Calculated properties

We ran r²SCAN on N$_{i}$ diffusion in AlLaO$_{3}$ in R-3c (rhombohedral, q=-1) and found that its three-dimensional migration energy is 1.17 eV. When Pd$_{i}$ diffusion in ZrO$_{2}$ in P2$_{1}$/c (monoclinic, q=+2) is calculated with HSE, the (1 0 0) in-plane migration barrier is 3.53 eV. When C migration by the interstitial mechanism in CdTe (zinc-blende, charge 0, unpaired electrons: 2) is calculated with RPA+ on HSE06's orbitals (remark: If the spin changes on the way, to 0 unpaired electrons, the barrier in r2SCAN could be as low as 0.78 eV; If the spin changes on the way, to 0 unpaired electrons, the barrier in HSE06 could be as low as 0.80 eV; In earlier runs, with structures that HSE06 relaxed itself, its barrier was 1.00 eV, so r2SCAN's may not suit this or the later methods; this method missed its lab check), the three-dimensional diffusion barrier is 1.00 eV. When vacancy-mediated scandium diffusion on the tin sublattice in SnO$_{2}$ in P4$_{2}$/mnm (rutile, q=-5) is calculated with r²SCAN (remark: r2SCAN's barrier changed by -0.33 eV from the smaller supercell to the larger, so it may not be converged in the cell's size; The guest and the vacancy have formal charges of one sign, so they may repel, and be kept together only by the definition), the three-dimensional migration energy is 2.52 eV and the highest TS energy among impurity hops is 2.52 eV. When In$_{i}$ diffusion in MgO in Fm-3m (rock-salt, q=+1) is calculated with r²SCAN, the three-dimensional migration energy is 1.19 eV. When Sc migration by the vacancy mechanism in GaN (wurtzite, on Ga's site, paired with a vacancy of Ga, charge -3) is calculated with RPA+ on r²SCAN's orbitals (remark: this method missed its lab check), the activation energy for migration in the (0 0 1) plane is 2.28 eV. When Mn migration by the interstitial mechanism in LiTaO3 in R3c (rhombohedral, charge +3, unpaired electrons: 4) is calculated with r²SCAN, the (0 0 1) in-plane migration barrier is 1.74 eV and the upper-bound migration barrier for 3D percolation is 2.39 eV. We ran CCSD(T) embedded in RPA+ on Mn$_{i}$ diffusion in TiO$_{2}$ (rutile, q=+3, unpaired electrons: 4) (remark: this method missed its lab check) and found that its migration energy E$_{m}$ parallel to [0 0 1] is 0.57 eV. When Li migration by the interstitial mechanism in SiO2 in P3221 (α-quartz, charge +1) is calculated with HSE, the E$_{mig}$ along [0 0 1] is 0.15 eV. We ran RPA+ on r²SCAN's orbitals on vacancy-mediated tin diffusion on the aluminum sublattice in AlAs (zinc-blende, q=-2) (remark: this method missed its lab check) and found that its three-dimensional diffusion barrier is 1.96 eV. When Co$_{i}$ diffusion in face-centered cubic Co (path: the easiest) is calculated with r²SCAN on a learned potential's paths, the diffusion barrier is 0.43 eV. We ran HSE06 on a learned potential's paths on Zn$_{i}$ diffusion in BeZn$_{3}$S$_{4}$ in I-42m (ion charge: 2, path: the easiest) and found that its diffusion barrier is 0.67 eV.